Crystal	Symmetry	Theory	Remark	Ferromagnetic stabilization energy relative to the lowest competing magnetic order [meV per magnetic atom]
FeZrF7	P-1	r2SCAN+U+rVV10	-	-2
BaAlO2(O2)	P1	r2SCAN	-	-7
FeNi3Al2	P-3m1	r2SCAN	-	-42.6
MnRh3Sb4	C2/m	r2SCAN+rVV10	-	-42
Fe6TeO12	R-3	r2SCAN	-	-274
InMo(BO3)2	C2/c	r2SCAN	-	-15
tetragonal lithium manganese(III) oxide	-	r2SCAN+U	-	-57
Sc3Co3Ge2As	P-62m	r2SCAN	the magnetic order is undecided	-3